Calculated properties

TiNb2Al2 (P4/mbm) / SCAN / volume per atom 17 Å^3/atom